Computed values

## hexagonal In2TeSeH2 [P-6m2]
TASK results
density of states within about 0.2 eV of the Fermi level: 0.315 states/eV per atom

## TaWSSe3 [P3m1]
v2-sregTM results
density of states within about 0.2 eV of the Fermi level: 0.450 states/eV per atom

## cubic Laves phase NbCo2, under biaxial strain of +3% in the (001) plane
SCAN results
density of states within about 0.2 eV of the Fermi level: 1.556 states/eV per atom

## Lu5C [R-3m]
HSE06 results
density of states within about 0.2 eV of the Fermi level: 0.904 states/eV per atom

## tetragonal HfScInAl [I4/mmm]
r2SCAN results
density of states within about 0.2 eV of the Fermi level: 0.873 states/eV per atom

## hexagonal SrPt2Zn3 [P6/mmm]
PBEsol results
density of states within about 0.2 eV of the Fermi level: 0.345 states/eV per atom

## MAX-phase Zr2InN, uniaxial [0001] strain of -0.75%
r2SCAN results
density of states within about 0.2 eV of the Fermi level: 0.405 states/eV per atom
energy relative to the unstrained cell: 0.520 meV/atom
uniaxial stress, positive in tension: -1.331 GPa

## La4AsPI4 [C2/m]
rev-vdW-DF2 results
density of states within about 0.2 eV of the Fermi level: 0.331 states/eV per atom

## tetragonal Pt3Zn [I4/mmm], fixed Ir3Zn cell
LDA results
density of states within about 0.2 eV of the Fermi level: 1.058 states/eV per atom
mean Fermi velocity: 2.831 10⁵ m/s

## BaAgSi [P63/mmc], on the lattice of BaCuSi
BLYP results
density of states within about 0.2 eV of the Fermi level: 0.650 states/eV per atom

## hexagonal TiWSe2Te2 [P-6m2]
r2SCAN+rVV10 results
density of states within about 0.2 eV of the Fermi level: 0.294 states/eV per atom

## tetragonal In3Au4Zn [P4/mmm], fixed Mg3Au4Zn cell
LDA results
density of states within about 0.2 eV of the Fermi level: 0.319 states/eV per atom